DFT results

Si₂O₃Se (space group Ima2); DFT (r2SCAN); mean atomic volume 19.0 Å3/atom
BaTa₃Zn₅ (space group P6/mmm); DFT (r2SCAN); mean atomic volume 21.0 Å3/atom
Co₄Pd (space group C2/c); r2SCAN+rVV10; mean atomic volume 11.5 Å3/atom
Li₂LaV₂O₆ (space group P4/mmm); DFT (r2SCAN); mean atomic volume 10.6 Å3/atom
Sr₃MgGeP₄ (space group C2); DFT (r2SCAN); mean atomic volume 25.8 Å3/atom
YC (space group Pbam); r2SCAN+rVV10; mean atomic volume 17.3 Å3/atom
Ti2Se5 (space group Cmcm); r2SCAN+rVV10; mean atomic volume 24.0 Å3/atom
Er₄Mn₃Ni₁₃B₄ (space group Amm2); DFT (r2SCAN); mean atomic volume 12.4 Å3/atom
AuScO (space group P4/nmm); DFT (r2SCAN); mean atomic volume 15.2 Å3/atom
MgCN2 (space group Pnnm); r2SCAN+rVV10; mean atomic volume 10.3 Å3/atom
Cu2ZrO4 (space group P-1); DFT (r2SCAN); mean atomic volume 11.0 Å3/atom
Mg₂Sc₂O₅ (space group Cm); DFT (r2SCAN); mean atomic volume 11.3 Å3/atom
InAlSe₂S (space group Cc); r2SCAN+rVV10; mean atomic volume 26.1 Å3/atom
ZrW₂O₇ (space group P2₁); r2SCAN+rVV10; mean atomic volume 11.8 Å3/atom
HfTi2N4 (space group Cmcm); DFT (r2SCAN); mean atomic volume 10.3 Å3/atom
Rh₃Te₄ (space group R3̄), no spin; r2SCAN+rVV10; mean atomic volume 23.7 Å3/atom